Calculated properties

| compound | case | functional | remark | length of the C–H bond in the adsorbed state [angstrom] | length of the C–Si bond in the adsorbed state [angstrom] | longest Si–H bond in the adsorbed species [angstrom] |
|---|---|---|---|---|---|---|
| SiH3CH3/NiSi(111) adsorption system (Ni/Si-terminated, 8.6 CO/nm² preadsorbed) | slab area 1.16 × 10⁻¹⁴ cm² per cell | rev-vdW-DF2 | the surface itself rearranges | 1.10 | 1.87 | 1.51 |